First-principles data

At the r2SCAN level, a Zn atom (neighbours O at 1.97, 1.97, 2.01 and 2.04 Å; nearest metal Zn at 3.02 Å; 2.65 Å from the defect) at an O vacancy (charge +2; the missing O was bonded to 1 In, 1 Ga and 1 Zn; nearest metals In at 2.2 Å, Ga at 2.5 Å, Zn at 2.7 Å, Zn at 3.0 Å and Ga at 3.8 Å) in In-Ga-Zn oxide (amorphous, 1:3:2 metal atomic ratio) (remark: such values missed their lab check; a learned potential made the glass; includes a lasting rearrangement of the glass; the sign means little, as η is near 1) shows a zinc-67 quadrupolar coupling C_Q of -8.3 MHz and a η_Q of 0.91.

According to HSE06 on r²SCAN geometries, a Zn atom (bonded to 5 O; 3.93 Å from the defect) at an O vacancy (charge +2; the missing O was bonded to 2 Ga and 1 Zn; nearest metals Zn at 2.7 Å, Ga at 2.7 Å, Ga at 3.1 Å, Zn at 3.7 Å and Ga at 3.8 Å) in a-GaZnO (Ga:Zn = 1:1) (remark: such values missed their lab check; a learned potential made the glass) has a zinc-67 quadrupolar coupling C_Q of -28.1 MHz.